DFT results

crystal	case	theory	remark	E_em^vert (h⁺ capture, initial q = -1) [eV]	Franck-Condon photoionization energy for hole release from charge 0 [eV]
baddeleyite-type hafnium dioxide	rhenium substituting for hafnium (Re_Hf), net spin 3 μB at charge 0 and 2 μB at charge -1	hybrid DFT (HSE06)	the host also self-traps holes; such energies were too low in their lab check	3.81	5.47